We ran r2SCAN on rhombohedral W2Ta5C7 (R-3m, No. 166) (ε_biax = +2.25% in the (0001) plane, all other strains zero) and found that its mean nearest-neighbour (NN) spacing is 2.236 Å, its shortest W–neighbor distance in the first coordination shell is 2.189 Å and its longest center-to-vertex distance in the W coordination polyhedron is 2.266 Å.
When MoSn2 (P6222) (+1.6% biaxial strain in the (0001) plane, other dimensions held) is calculated with PBEsol, the mean nearest-neighbour (NN) spacing is 2.893 Å, the shortest Sn–neighbor distance in the first coordination shell is 2.893 Å and the longest center-to-vertex distance in the Sn coordination polyhedron is 3.095 Å.
We ran LDA on hexagonal Cu2PN2Br (P-6m2, No. 187) (in the unit cell of Cu2VN2Br) and found that its mean nearest-neighbour (NN) spacing is 2.087 Å and its average P-site bond length (6 nearest neighbors) is 2.075 Å.
When cubic FeO (F-43m, No. 216) (in the unit cell of FeN) is calculated with LDA, the mean nearest-neighbour (NN) spacing is 1.793 Å and the average O-site bond length (4 nearest neighbors) is 1.793 Å.
When monoclinic ordered Ge0.5Si2.5N4 (Pm, No. 6) (ε_biax = +1.6% in the (001) plane, all other strains zero) is calculated with PBEsol, the mean nearest-neighbour (NN) spacing is 1.756 Å, the shortest Si–neighbor distance in the first coordination shell is 1.731 Å and the longest center-to-vertex distance in the Si coordination polyhedron is 1.780 Å.
When Rh2P (Pnma) (on the lattice of Co2P) is calculated with PBEsol, the mean nearest-neighbour (NN) spacing is 2.152 Å and the Rh-site bond distance averaged over the first neighbor shell is 2.510 Å.
We ran PBE+D3(BJ) on hexagonal WS2 (P6_3/mmc, No. 194) (under uniaxial strain of +3% in the [11-20] direction, other dimensions fixed) and found that its mean nearest-neighbour (NN) spacing is 2.405 Å, its shortest S–neighbor distance in the first coordination shell is 2.405 Å and its longest center-to-vertex distance in the S coordination polyhedron is 2.425 Å.
We ran PBEsol on a nanosheet of MoNbS3Se and found that its mean nearest-neighbour (NN) spacing is 2.431 Å, its vertical height h between the lowest and highest atoms is 3.258 Å, its unit-cell edge length a is 3.265 Å, its lattice constant b is 5.653 Å and its average Nb-site bond length (6 nearest neighbors) is 2.482 Å.
When cubic GaW3N (Pm-3m, No. 221) (in the unit cell of Cr3GaN) is calculated with PBEsol, the mean nearest-neighbour (NN) spacing is 2.046 Å and the average W-site bond length (2 nearest neighbors) is 1.889 Å.
We ran PBEsol on monoclinic IrV2ZrSi4 (Pm, No. 6) (in the unit cell of ZrTa2IrSi4) and found that its mean nearest-neighbour (NN) spacing is 2.513 Å and its V-site bond distance averaged over the first neighbor shell is 2.871 Å.
We ran PBE on a nanosheet of ordered Sn0.5Ge0.5Te and found that its mean nearest-neighbour (NN) spacing is 2.829 Å, its vertical height h between the lowest and highest atoms is 3.048 Å, its unit-cell edge length a is 4.378 Å, its lattice constant b is 4.581 Å and its Te-site bond distance averaged over the first neighbor shell is 3.021 Å.
When monoclinic ordered Ta2.5Nb2.5Ge3 (Cm, No. 8) (applied [010]–[100] shear of +2.4%) is calculated with PBEsol, the mean nearest-neighbour (NN) spacing is 2.616 Å, the shortest Ge–neighbor distance in the first coordination shell is 2.542 Å and the longest center-to-vertex distance in the Ge coordination polyhedron is 2.994 Å.
We ran PBEsol on WMo3C4 (Imm2) (+4.5% shear strain between [001] and [010]) and found that its mean nearest-neighbour (NN) spacing is 2.138 Å, its shortest C–neighbor distance in the first coordination shell is 2.133 Å and its longest center-to-vertex distance in the C coordination polyhedron is 2.243 Å.
When trigonal WNbSe3Te (P3m1, No. 156) (ε_biax = +3% in the (0001) plane, all other strains zero) is calculated with PBE+D3(BJ), the mean nearest-neighbour (NN) spacing is 2.616 Å, the shortest W–neighbor distance in the first coordination shell is 2.580 Å and the longest center-to-vertex distance in the W coordination polyhedron is 2.581 Å.
We ran PBEsol on hexagonal WHfN2 (P-6m2, No. 187) (under uniaxial strain of +2.4% in the [0001] direction, other dimensions fixed) and found that its mean nearest-neighbour (NN) spacing is 2.206 Å, its shortest W–neighbor distance in the first coordination shell is 2.153 Å and its longest center-to-vertex distance in the W coordination polyhedron is 2.153 Å.
When hexagonal GaPd2 (P-62m, No. 189) (in the unit cell of Ag2Ga) is calculated with r2SCAN, the mean nearest-neighbour (NN) spacing is 2.719 Å and the Pd-site bond distance averaged over the first neighbor shell is 2.914 Å.
We ran PBEsol on Ti2Pt2GeSi (P-4m2) (+1.5% biaxial strain in the (001) plane, other dimensions held) and found that its mean nearest-neighbour (NN) spacing is 2.563 Å, its shortest Pt–neighbor distance in the first coordination shell is 2.547 Å and its longest center-to-vertex distance in the Pt coordination polyhedron is 2.595 Å.
We ran PBEsol on monoclinic ordered Hf0.5Zr0.5N (C2/m, No. 12) (applied [100]–[010] shear of +1.2%) and found that its mean nearest-neighbour (NN) spacing is 2.244 Å, its shortest Zr–neighbor distance in the first coordination shell is 2.260 Å and its longest center-to-vertex distance in the Zr coordination polyhedron is 2.296 Å.
When a sheet of SnZnTe2 is calculated with r2SCAN, the mean nearest-neighbour (NN) spacing is 2.720 Å, the vertical height h between the lowest and highest atoms is 5.070 Å, the unit-cell edge length a is 4.292 Å and the average Te-site bond length (3 nearest neighbors) is 2.758 Å.
We ran r2SCAN on anhydrite (CaSO4) (Cmcm, No. 63) (under uniaxial strain of +1.6% in the [100] direction, other dimensions fixed) and found that its mean nearest-neighbour (NN) spacing is 1.622 Å, its shortest S–neighbor distance in the first coordination shell is 1.476 Å and its longest center-to-vertex distance in the S coordination polyhedron is 1.477 Å.
When cubic SnTiMg4O8 (F-43m, No. 216) (in the unit cell of Mg4SnSiO8) is calculated with PBEsol, the mean nearest-neighbour (NN) spacing is 1.924 Å and the average Ti-site bond length (4 nearest neighbors) is 1.833 Å.
When NaLuO2 (I41/amd) (+2.25% biaxial strain in the (001) plane, other dimensions held) is calculated with PBE, the mean nearest-neighbour (NN) spacing is 2.249 Å, the shortest Lu–neighbor distance in the first coordination shell is 2.220 Å and the longest center-to-vertex distance in the Lu coordination polyhedron is 2.335 Å.
When orthorhombic Al2NiPt (Pmn2_1, No. 31) (ε_biax = -3% in the (100) plane, all other strains zero) is calculated with PBEsol, the mean nearest-neighbour (NN) spacing is 2.434 Å, the shortest Pt–neighbor distance in the first coordination shell is 2.464 Å and the longest center-to-vertex distance in the Pt coordination polyhedron is 2.692 Å.
We ran PBEsol on orthorhombic ordered Mg0.25Cd0.25Zn0.5O (Amm2, No. 38) (applied [001]–[010] shear of +2.25%) and found that its mean nearest-neighbour (NN) spacing is 1.989 Å, its shortest Mg–neighbor distance in the first coordination shell is 1.978 Å and its longest center-to-vertex distance in the Mg coordination polyhedron is 2.024 Å.
When Li2TaNbO6 (Pmm2) (+2.4% shear strain between [010] and [001]) is calculated with PBE, the mean nearest-neighbour (NN) spacing is 1.937 Å, the shortest Nb–neighbor distance in the first coordination shell is 1.789 Å and the longest center-to-vertex distance in the Nb coordination polyhedron is 2.008 Å.
When trigonal ordered Cd0.25Hg0.25Zn0.5S (P3m1, No. 156) (ε_biax = +2% in the (10-10) plane, all other strains zero) is calculated with PBEsol, the mean nearest-neighbour (NN) spacing is 2.404 Å, the shortest Cd–neighbor distance in the first coordination shell is 2.512 Å and the longest center-to-vertex distance in the Cd coordination polyhedron is 2.550 Å.
We ran PBEsol on Cu3In5Al (P3m1) (on the lattice of Pt3In5Al) and found that its mean nearest-neighbour (NN) spacing is 2.688 Å and its average Cu-site bond length (8 nearest neighbors) is 2.726 Å.
We ran LDA on orthorhombic ZnCd2SeTe2 (Imm2, No. 44) (applied [010]–[001] shear of +2.25%) and found that its mean nearest-neighbour (NN) spacing is 2.612 Å, its shortest Cd–neighbor distance in the first coordination shell is 2.622 Å and its longest center-to-vertex distance in the Cd coordination polyhedron is 2.753 Å.
When VNbSi2 (Pmmm) (on the lattice of ZrNbSi2) is calculated with PBEsol, the mean nearest-neighbour (NN) spacing is 2.657 Å and the average V-site bond length (12 nearest neighbors) is 2.882 Å.
When orthorhombic ordered Hf0.25Zr0.25Ti0.5Se2 (Pmm2, No. 25) (ε_biax = +2% in the (001) plane, all other strains zero) is calculated with PBEsol, the mean nearest-neighbour (NN) spacing is 2.551 Å, the shortest Se–neighbor distance in the first coordination shell is 2.457 Å and the longest center-to-vertex distance in the Se coordination polyhedron is 2.686 Å.
We ran LDA on a nanosheet of IrAsI (in-plane strain: -1.5%, biaxial) and found that its mean nearest-neighbour (NN) spacing is 2.520 Å, its vertical height h between the lowest and highest atoms is 2.879 Å, its shortest As–neighbor distance in the first coordination shell is 2.379 Å and its longest center-to-vertex distance in the As coordination polyhedron is 2.379 Å.
We ran PBEsol on a nanosheet of CoCl2 (uniaxial Δa/a0 = +1.5% at fixed transverse dimensions, with a the shortest lattice vector) and found that its mean nearest-neighbour (NN) spacing is 2.383 Å, its vertical height h between the lowest and highest atoms is 2.644 Å, its shortest Co–neighbor distance in the first coordination shell is 2.383 Å and its longest center-to-vertex distance in the Co coordination polyhedron is 2.393 Å.